Simulation summary

Calculations on In1 Pt2 Sb1 Zr2 (space group I$\bar{4}$2d) with r2SCAN meta-GGA yield a mean on site force constant (Zr) of 183 N/m, a mean on site force constant (Pt) of 179 N/m, a mean on site force constant (In) of 147 N/m and a mean on site force constant (Sb) of 165 N/m. Calculations on F1 Mn1 O4 P1 (space group P$\bar{1}$) with r2SCAN+U yield a mean on site force constant (Mn) of 488 N/m, a mean on site force constant (P) of 912 N/m, a mean on site force constant (O) of 352 N/m and a mean on site force constant (F) of 153 N/m. Calculations on Al2 Hf3 (space group P4$_2$/mnm) with r2SCAN meta-GGA yield a mean on site force constant (Hf) of 131 N/m and a mean on site force constant (Al) of 146 N/m. With r2SCAN+rVV10, we obtain for Ca2 Ga2 S3 Se2 (space group P$\bar{3}$m1) a mean on site force constant (Ca) of 109 N/m, a mean on site force constant (Ga) of 157 N/m, a mean on site force constant (Se) of 113 N/m and a mean on site force constant (S) of 124 N/m. Calculations on Fe1 O7 P2 Zn1 (space group P$\bar{1}$) with r2SCAN+U yield a mean on site force constant (Zn) of 133 N/m, a mean on site force constant (Fe) of 168 N/m, a mean on site force constant (P) of 1006 N/m and a mean on site force constant (O) of 363 N/m. Calculations on Y-caesium tin iodide with r2SCAN+rVV10 yield a mean on site force constant (Cs) of 24 N/m, a mean on site force constant (Sn) of 51 N/m and a mean on site force constant (I) of 34 N/m. Calculations on Ba1 Cr1 O5 Sr2 (space group I4/mcm) with r2SCAN+U yield a mean on site force constant (Ba) of 90 N/m, a mean on site force constant (Sr) of 114 N/m, a mean on site force constant (Cr) of 525 N/m and a mean on site force constant (O) of 160 N/m. Calculations on alpha-BIBO (space group C2) with r2SCAN meta-GGA yield a mean on site force constant (Bi) of 242 N/m, a mean on site force constant (B) of 600 N/m and a mean on site force constant (O) of 404 N/m. Calculations on Ba1 Co3 Ni1 O8 (space group R$\bar{3}$m) with r2SCAN+U yield a mean on site force constant (Ba) of 77 N/m, a mean on site force constant (Ni) of 293 N/m, a mean on site force constant (Co) of 521 N/m and a mean on site force constant (O) of 235 N/m. With r2SCAN+rVV10, we obtain for InRhF6 (space group C2/m) a mean on site force constant (In) of 318 N/m, a mean on site force constant (Rh) of 602 N/m and a mean on site force constant (F) of 153 N/m. Calculations on lithium antimony hexafluoride (space group R$\bar{3}$) with r2SCAN meta-GGA yield a mean on site force constant (Li) of 44 N/m, a mean on site force constant (Sb) of 826 N/m and a mean on site force constant (F) of 164 N/m. Calculations on FeB-type HfB (space group Pnma) with r2SCAN meta-GGA yield a mean on site force constant (Hf) of 243 N/m and a mean on site force constant (B) of 176 N/m.